First-principles data

Compound, Space group, System, Theory, Remark, Result, observed
CuAu-ordered GaAlAs2, -, "Si incorporated on the As sublattice, chemically ordered alloy", r²SCAN with HSE06 band edges, may be too deep; only probably shallow; this method missed its lab check, (0/−1) charge transition level above the VBM 0.10 eV; (0/−1) charge transition level below the CBM 1.74 eV, -
paratellurite (TeO2), -, H incorporated on the O sublattice, r²SCAN with HSE06 band edges, the host's gap may be too narrow; the carriers probably lie mostly on the host's atoms; this method missed its lab check, (+1/−1) charge transition level above the VBM 2.92 eV; (+1/−1) charge transition level below the CBM 1.25 eV, -
C on Se's site in free-standing monolayer PdSe2 (pentagonal), -, -, r²SCAN+rVV10, such values missed their lab check, (0/−1) charge transition level above the VBM 1.73 eV; (0/−1) charge transition level below the CBM -0.12 eV; position of the 0/-1 defect transition level relative to E_vac -3.88 eV, -
rutile MgF2, P4_2/mnm, Si incorporated on the F sublattice, r²SCAN with HSE06 band edges, an unsure finite-size correction; the host's gap may be too narrow, (+3/+2) charge transition level above the VBM 5.21 eV; (+3/+2) charge transition level below the CBM 4.25 eV; (+2/+1) charge transition level above the VBM 5.80 eV; (+2/+1) charge transition level below the CBM 3.67 eV, -
monoclinic ZrO2, -, "Hg incorporated on the Zr sublattice, net spin moment: 1 μB for charge +1, 0 μB for charge 0, metastable defect configuration for charge +1", DD-r²SCAN, -, (+1/0) charge transition level above the VBM 1.28 eV; (+1/0) charge transition level below the CBM 4.73 eV, -
interstitial Tl in amorphous Si3N4, -, "lowest-energy site per supercell, averaged over supercells", DFT-r2SCAN, not checked against measurements; a learned potential made the glass; the guest binds to a flaw of the glass in some cells; charge or spin leaves the guest in some cells; inside a band, (+2/+1) charge transition level above the VBM -0.21 eV, -
diamond cubic Si, Fd-3m, Au interstitial, r²SCAN with HSE06 band edges, "a lower state may be missing; spin-orbit coupling matters here, and is left out; less sure for a partly filled d or f shell; may be too deep; only probably shallow", (+1/0) charge transition level above the VBM 1.11 eV; (+1/0) charge transition level below the CBM 0.03 eV, -
β-Ga2O3, -, "As incorporated on the O sublattice, O site with Ga coordination number 3 and average bond distance 1.91 Å, supercell moment 0 μB for charge +1, 1 μB for charge 0, metastable atomic arrangement for charge +1", DFT-r2SCAN, one charge is never the lowest (negative U); this method missed its lab check, (+1/0) charge transition level above the VBM 1.91 eV; (+1/0) charge transition level below the CBM 1.11 eV, -
Cr on Zr's site in free-standing monolayer 1T-ZrS2, -, -, dielectric-dependent range-separated hybrid r²SCAN, the defect holds the carrier little better than the perfect sheet does; such values missed their lab check, (+2/+1) charge transition level above the VBM 0.09 eV; (+2/+1) charge transition level below the CBM 2.76 eV; position of the +2/+1 defect transition level relative to E_vac -7.41 eV, -
beta-Si3N4, P6_3/m, "P incorporated on the Si sublattice, spin state with total moment 0 μB for defect charge +1 and 1 μB for defect charge 0", DD-r²SCAN, one charge is never the lowest (negative U), (+1/0) charge transition level above the VBM 5.28 eV; (+1/0) charge transition level below the CBM 1.67 eV, -
Re-for-Zr substitution in a freestanding 1T-phase ZrSe2 monolayer, -, -, dielectric-dependent range-separated hybrid r²SCAN, such values missed their lab check, (0/−1) charge transition level above the VBM 1.40 eV; (0/−1) charge transition level below the CBM 0.42 eV; position of the 0/-1 defect transition level relative to E_vac -5.10 eV; (−1/−2) charge transition level above the VBM 1.68 eV; (−1/−2) charge transition level below the CBM 0.14 eV; position of the -1/-2 defect transition level relative to E_vac -4.81 eV, -
CuAu-I ordered InGaAs2, -, "Pt incorporated on the Ga sublattice, spin state with total moment 0 μB for defect charge +1 and 1 μB for defect charge 0", DFT-r2SCAN, the spin is unsure; this method missed its lab check, (+1/0) charge transition level above the VBM 0.10 eV; (+1/0) charge transition level below the CBM 0.20 eV, -
cubic BAs, -, Sn incorporated on the As sublattice, r²SCAN with HSE06 band edges, this method missed its lab check, (0/−1) charge transition level above the VBM 0.23 eV; (0/−1) charge transition level below the CBM 1.59 eV, -
zinc-blende GaAs, F-43m, Ni on Ga's site, r²SCAN with HSE06 band edges, "spin-orbit coupling matters here, and is left out; less sure for a partly filled d or f shell; a charge may not be stable; this method missed its lab check", (−1/−2) charge transition level above the VBM 1.21 eV; (−1/−2) charge transition level below the CBM 0.15 eV, "GaAs (F-43m): defect level above the valence band 0.2 eV (for Ni, acceptor, Ni2+/Ni3+ level, Ga site, Hall effect and photoionization), defect level below the conduction band 0.4 eV (for Ni, 0 K, second acceptor level, substitutional, DLTS)"
HfSiO4, I41/amd, "Mn on Hf's site, in its lowest form at each charge", DFT-r2SCAN, not checked against measurements, "(0/−1) charge transition level above the VBM 1.10 eV; d(ET − EV)/dp, 0/-1 level 17 meV/GPa; pressure derivative of the (0/-1) level depth below the conduction-band minimum 8 meV/GPa", -
HfZrO4, P2_1, "Na incorporated on the Hf sublattice, chemically ordered alloy", G0W0 from r²SCAN + r²SCAN relaxation energies, the host's gap may be too narrow; the carriers probably lie mostly on the host's atoms; a doubtful quasiparticle; not converged with the cell's size; not checked against measurements, (0/−1) charge transition level above the VBM 0.56 eV, -